GGA-PBE run on LiFe6Si4 (space group R-3m) finished: formation energy from the elements = -0.37 eV/atom